## trigonal Ba3FeTa2O9 in P-3m1, no. 164, -3% (0001) biaxial strain
GGA-PBEsol results
volume: 12.9 Å³ per atom

## Ti4InN3 in P63/mmc
MACE-MPA-0 (machine-learned potential) results
formation energy: -1.44 eV per atom

## NbMoSi in Pnma
GGA-PBEsol results
formation energy: -0.55 eV per atom

## C5H3I2N in Fmm2
rVV10 results
shear modulus (Hill average): 5.00 GPa
Young's modulus (Hill average): 13.42 GPa
Poisson's ratio (Hill average): 0.341

## tetragonal YFeIn5 in P4/mmm, no. 123
r²SCAN results
remark: not the ground state
density: 7.442 g/cm³
mean distance to the nearest neighbour: 2.886 Å
lattice constant a: 4.599 Å
lattice constant c: 7.583 Å
mean distance from the Fe site to its 8 nearest neighbours: 2.739 Å

## tetragonal Al5N2P2As in I-4m2, no. 119
revTPSS results
calculated band gap: 0.00 eV

## rhombohedral WSnS2Se2 in R3m, no. 160, under an applied pressure of 1.5 GPa
HSE06+D3(BJ) results
remark: doubtful
calculated smallest direct gap: 1.647 eV

## tetragonal Ir2CoNiAl4 in P4mm, no. 99
PET-OMat-S (machine-learned potential) results
volume: 12.8 Å³ per atom